Simulation summary

rev-vdW-DF2 run on MoP(PF3)* on the Mo/N-terminated β-Mo2N(001) surface finished: shortest bond from adsorbate Mo to surface N = 2.05 Å, shortest bond from adsorbate Mo to surface Mo = 2.33 Å, shortest bond from adsorbate F to surface Mo = 2.31 Å, shortest bond from adsorbate P to surface Mo = 2.55 Å, longest Mo-P bond length within the adsorbate = 2.45 Å, longest F-P bond length within the adsorbate = 1.71 Å